Q: What does DFT (r2SCAN) give for CeNiSb2 (cerium nickel antimonide) (P21/m, #11)?
A: The mass density is 7.75 g/cm³.

Task: estimate the DFT (r2SCAN) result for ordered Ba0.5Sr0.5Nb2O6 (P4/mmm, #123).
Answer: mass density 5.21 g/cm³

Q: What does DFT (r2SCAN) give for K3PdH3 (potassium palladium hydride) (P42/mnm, #136)?
A: The mass density is 2.54 g/cm³.

Task: estimate the r2SCAN+U result for Mo4O11 (molybdenum oxide) (Cc, #9).
Answer: mass density 4.03 g/cm³